Calculated properties

A Ga atom (with a share of the trapped electrons; neighbours O at 1.83, 1.84 and 1.91 Å; nearest metal Ga at 2.45 Å; 1.44 Å from the defect) at an O vacancy (charge 0; the missing O was bonded to 1 In and 2 Ga; nearest metals Ga at 1.4 Å, Ga at 1.5 Å, In at 2.3 Å, In at 3.3 Å and In at 3.7 Å) in amorphous InGaZnO4 (cooled at 270 K/ps) was studied in LAK ΔSCF on r2SCAN geometries (remark: not checked against measurements; a learned potential made the glass; includes a lasting rearrangement of the glass), where its Ga 2p core-level shift (CLS) from the mean Ga binding energy in the pristine film equals -0.40 eV.